First-principles data

When a neutral Ir antisite on the Si site (5-fold site) in LaIrSi3 in I4mm, #107 (periodic cell with 25 atoms) is calculated with BLYP, the average DOS within approximately ±0.4 eV of the Fermi level is 0.352 states/eV per atom.

When WP2 in C2/m is calculated with MS2, the average DOS within approximately ±0.4 eV of the Fermi level is 0.314 states/eV per atom.

When a neutral Sn vacancy (site 3 of 3) in CdSn5O6 in Pmm2, #25 (periodic cell with 24 atoms) is calculated with r2SCAN+rVV10, the average DOS within approximately ±0.4 eV of the Fermi level is 0.145 states/eV per atom.

We ran DFT (PBE) on NbWAl10 in P312, #149 (remark: doubtful) and found that its average DOS within approximately ±0.4 eV of the Fermi level is 0.296 states/eV per atom.

We ran DFT (PBEsol) on Fe substituting for Ru (site 1 of 7) in Ru11Pt in Pmm2 (9.09% Fe) and found that its average DOS within approximately ±0.4 eV of the Fermi level is 0.947 states/eV per atom, its spin polarization near EF is 3.02 %, its total spin magnetic moment of the cell is 1.949 μB and its maximum spin magnetic moment on a single atom is 2.214 μB.

We ran DFT (PBEsol) on a Pt atom occupying a Ru lattice site (next to 4 Al, 4 Ru and 4 Ti) in Ti2Ru3Al3 in P-4m2, #115 (substitution level 1/12) and found that its average DOS within approximately ±0.4 eV of the Fermi level is 0.634 states/eV per atom.

We ran r2SCAN+D3(BJ) on an I atom occupying a Se lattice site (site 2 of 2) in Hf2SSe2Te in P3m1, #156 (12.5% I substitution) (remark: doubtful) and found that its average DOS within approximately ±0.4 eV of the Fermi level is 0.200 states/eV per atom.

We ran r2SCAN+rVV10 on YIr2Si2 in I4/mmm and found that its average DOS within approximately ±0.4 eV of the Fermi level is 0.291 states/eV per atom.

We ran DFT (r2SCAN) on WMo2C3 in P-6m2 and found that its average DOS within approximately ±0.4 eV of the Fermi level is 0.187 states/eV per atom.

When a neutral Te antisite on the Pt site (next to 3 Pt and 3 Te) in Pt2Te3 in C2/m, #12 (periodic cell with 30 atoms) is calculated with DFT (PBEsol), the average DOS within approximately ±0.4 eV of the Fermi level is 0.394 states/eV per atom.

We ran DFT (r2SCAN) on ZrN in Immm, #71 and found that its average DOS within approximately ±0.4 eV of the Fermi level is 0.326 states/eV per atom.

We ran DFT (r2SCAN) on SiAl7 in P4/mmm, #123 and found that its average DOS within approximately ±0.4 eV of the Fermi level is 0.385 states/eV per atom.

We ran DFT (LDA) on a Mn atom occupying a Fe lattice site (site 4 of 6) in Fe9CoPt2 in P2/m, #10 (11.1% Mn substitution) and found that its average DOS within approximately ±0.4 eV of the Fermi level is 1.059 states/eV per atom, its spin polarization near EF is -20.82 %, its total spin magnetic moment of the cell is 25.99 μB and its maximum spin magnetic moment on a single atom is 2.805 μB.

We ran DFT (PBE) on a S atom occupying an O lattice site (3-fold site) in Au2ZnSiO4 in P-3m1, #164 (substitution level 1/16) (remark: doubtful) and found that its average DOS within approximately ±0.4 eV of the Fermi level is 0.524 states/eV per atom.

We ran vdW-DF-C09 on the neutral F interstitial in PtSeTe in P3m1, #156 (periodic cell with 27 atoms) and found that its average DOS within approximately ±0.4 eV of the Fermi level is 0.294 states/eV per atom.

We ran PBE+D3(BJ) on Se in Cmmm, #65 and found that its average DOS within approximately ±0.4 eV of the Fermi level is 0.549 states/eV per atom.